A surface Ta atom (bonded to H and 5 N; 0.6 Å below the adsorbate-free surface's top heavy atom; one of 2 alike) beside intact adsorbed SiH4 on structurally distorted (100)-oriented cubic TaN with a bare surface (0.65 nm⁻² coverage) was studied in r²SCAN+rVV10 (remark: the thin slab distorts; the surface is metastable, as it has a lower form; at best metastable, as a reacted form is lower), where its d_Ta-H equals 1.99 angstrom, its shortest Ta–N bond equals 2.15 angstrom and its distance from Ta to its farthest bonded N neighbor equals 2.37 angstrom.